Computed values

Calculations on TaPd6Zn (space group P4/mmm) with HSE06 hybrid DFT yield a K0 of 182 GPa.
Calculations on LaGa3 (space group I4/mmm) (on the lattice of YGa3) with r²SCAN+SOC yield a N(E) within ~0.4 eV of EF of 0.555 states/eV per atom.